low-density a-InGaZnO₄ (ρ = 4.75 g/cm³), O atom (bonded to 2 In and 1 Ga at 1.85 to 2.18 Å), melt-quench model no. 3, without defects | r2SCAN with semicore states (remark: such values missed their lab check; a learned potential made the glass) | electric quadrupole coupling constant C_Q of the O-17 nucleus 5.70 MHz